Simulation summary

Q: What does SevenNet-l3i5 (machine-learned potential) give for Al2MoCr3V6 in I4mm?
A: The shear modulus (VRH average) is 51.99 GPa, the aggregate Young's modulus Y (VRH) is 143.0 GPa, the highest Γ-point phonon frequency of the simulation cell is 301.6 cm⁻¹, the mixing enthalpy with respect to P4/mmm V3Cr2Al and P4/mmm V3Mo2Al is 17.17 meV per atom, the Poisson's ratio (Hill) is 0.375 and the isotropic aggregate VP is 6.448 km/s.

Task: estimate the GGA-PBEsol result for Mg2Zn3SSe4 in Cm.
Answer: V/N 23.1 A^3/atom

Q: What does GGA-PBEsol give for the (110) surface plane of CoFe2Ge in F-43m (6.0 Å thick film)?
A: The density of states N(E) averaged over approximately EF ± 0.2 eV is 0.929 states/eV per atom, the spin polarization near the Fermi level is -34.61 % and the maximum local spin moment is 2.734 μ_B.

Task: estimate the HSE06 result for the (100) surface plane of ordered In0.6Al0.4As0.2Sb0.8 in C2 (14.9 Å thick film).
Answer: valence band maximum below the vacuum level 5.04 eV

Task: estimate the GGA-PBEsol result for ordered Ba0.5Sr0.125Ca0.375Te in R-3m.
Answer: mh* (harmonic average over directions) 0.331 m0 and mixing enthalpy with respect to R-3m BaSrTe2 and R-3m BaCaTe2 3.770 meV per atom

Q: What does BEEF-vdW give for the (110) surface of SmCu2In in Fm-3m (4.7 Å film) (remark: not the ground state)?
A: The WF is 2.87 eV.

Task: estimate the r²SCAN result for Ag7AuAlGeSb in Cm.
Answer: bulk modulus B0 96 GPa

Q: What does HSE12s give for the (0001) surface plane of Ti6ZrGe4 in R-3m (7.0 Å thick film) (remark: doubtful: it includes the strain energy of another functional's geometry)?
A: The surface energy γ is 1.98 J/m².

Q: What does PET-OMat-S (machine-learned potential) give for the (010) surface plane of Ni3CoSi4 in Pmc21 (11.3 Å thick film)?
A: The surface energy γ is 2.55 J/m².

Q: What does SCAN+rVV10 give for the point defect Va(S)⁰ (next to 1 Mg and 3 Zn) in ordered Mg0.125Cd0.125Zn0.75S in P-42m (32-site supercell, all Δμ = 0 relative to the elemental phases) (remark: doubtful: it includes the strain energy of another functional's geometry)?
A: The defect formation energy is 4.33 eV.

Q: What does GGA-PBEsol give for the (100) surface of BaCo2Ga5 in Immm (8.1 Å film)?
A: The WF is 3.81 eV.

Q: What does r²SCAN give for the point defect C(i)⁰ in Fe3CrTa4 in P4/mmm (32-site supercell, all Δμ = 0 relative to the elemental phases)?
A: The defect formation energy is -0.69 eV.

Task: estimate the LDA result for the point defect Sn(As) in Ga2CuAsSe2 in I-4m2 (1 out of 9) (remark: doubtful: it includes the strain energy of another functional's geometry).
Answer: substitution energy 1.44 eV

Task: estimate the SOGGA result for the (010) surface plane of Ni3W4 in Cm (6.6 Å thick film) (remark: doubtful: it includes the strain energy of another functional's geometry).
Answer: surface energy γ 3.20 J/m²

Q: What does HSE12s give for the (11-20) surface plane of Zn2AgAu2Ca in P-3m1 (8.9 Å thick film) (remark: doubtful: it includes the strain energy of another functional's geometry)?
A: The surface energy γ is 0.89 J/m².

Task: estimate the r²SCAN result for a neutral Sb-on-In antisite (site 1 of 3) in In5As2Sb3 in C2/m (30-atom cell, from the pure elements).
Answer: defect formation energy 0.40 eV

Q: What does HSEsol give for a sheet of ZrTeS4?
A: The valence band maximum below the vacuum level is 6.48 eV.

Q: What does PET-OMat-S (machine-learned potential) give for the (10-10) surface plane of SnPtCa in P-62m (19.1 Å thick film)?
A: The surface energy γ is 0.84 J/m².

Task: estimate the r²SCAN result for the (0001) surface plane of Rh3Ta in P63/mmc (13.3 Å thick film).
Answer: average distance from each atom to its closest neighbor 2.642 angstrom, geometric slab thickness excluding atomic radii 11.06 angstrom and minimum interatomic distance 2.601 angstrom

Task: estimate the GGA-PBEsol result for the point defect Va(As)⁰ (site 2 of 3) in GaIn5P3As3 in Cm (periodic cell with 36 atoms) (remark: doubtful).
Answer: cell spin magnetic moment 0.211 μ_B and maximum local spin moment 0.018 μ_B

Task: estimate the SCAN result for a neutral Ge vacancy in Mg2RhAl4Ge2 in C2/m (36-atom cell).
Answer: density of states N(E) averaged over approximately EF ± 0.4 eV 0.256 states/eV per atom

Task: estimate the rMS-RPBEl result for the point defect In(Pd) in PdSc in Pm-3m (1 out of 16).
Answer: density of states N(E) averaged over approximately EF ± 0.4 eV 0.632 states/eV per atom

Task: estimate the r²SCAN result for the point defect In(i)⁰ in In2Ir in Fm-3m (supercell size: 24 atoms, chemical potential limit: Ir-rich).
Answer: defect formation energy 1.39 eV

Q: What does GGA-PBEsol give for the point defect Te(S) (site 4 of 6) in a sheet of Sb3AsS6 (1 out of 18)?
A: The E_vac − E_CBM is 4.39 eV.

Task: estimate the GGA-PBEsol result for Zr3N2 in R3m (remark: doubtful: the cell is unstable against strain in DFT).
Answer: elastic stiffness c11 329.7 GPa, elastic stiffness c12 92.95 GPa, elastic stiffness c13 123.2 GPa, elastic stiffness c33 339.7 GPa and elastic stiffness c44 -16.05 GPa

Q: What does GGA-PBEsol give for the point defect Va(O)⁰ (site 4 of 4) in Ti2NbSr3O9 in Cmmm (periodic cell with 30 atoms)?
A: The density of states N(E) averaged over approximately EF ± 0.4 eV is 0.285 states/eV per atom.

Task: estimate the r²SCAN result for the (110) surface of Ag2CuAl in P4mm (8.5 Å film) (remark: doubtful).
Answer: density of states N(E) averaged over approximately EF ± 0.2 eV 0.348 states/eV per atom

Task: estimate the LDA result for Ra2AsI in R-3m (remark: doubtful: it includes the strain energy of another functional's geometry).
Answer: E_form -1.46 eV/atom

Q: What does HSE06 give for the (100) surface plane of AlCd2AgO4 in I-42m (10.1 Å thick film)?
A: The surface energy γ is 1.20 J/m².

Q: What does r²SCAN give for Mn substituting for Ni (next to 3 Ni, 6 Ru and 5 Si) in RuNiSi in P3m1 (1 in 12)?
A: The density of states N(E) averaged over approximately EF ± 0.4 eV is 0.540 states/eV per atom, the spin polarization near the Fermi level is 0.21 %, the cell spin magnetic moment is 3.109 μ_B and the maximum local spin moment is 3.269 μ_B.

Task: estimate the r²SCAN result for the (100) surface of In8Al in I4/mmm (5.1 Å film).
Answer: density of states N(E) averaged over approximately EF ± 0.2 eV 0.566 states/eV per atom

Q: What does OFR2 give for the (110) surface of W3Mo2Ge2Si8 in C2/m (7.8 Å film)?
A: The density of states N(E) averaged over approximately EF ± 0.2 eV is 0.450 states/eV per atom.